First-principles data

Crystal, Symmetry, Functional, Mean distance from the Cd site to its 6 nearest neighbours [Å]
ordered Mg0.5Cd0.5WO4, "P2, #3", GGA-PBE, 2.284
GaCuCd4O6, "P2/m, #10", GGA-PBEsol, 2.355
SnCd3Se2Te2, C2/m, r²SCAN, 2.975
CdSr2TeO6, "C2/m, #12", GGA-PBEsol, 2.263
CdLi2GeO4, "C2/m, #12", GGA-PBEsol, 2.304
ordered CdSe0.8Te0.2, "C2/m, #12", GGA-PBEsol, 2.852
ordered CdS0.25Se0.25Te0.5, "P2/m, #10", GGA-PBE, 2.943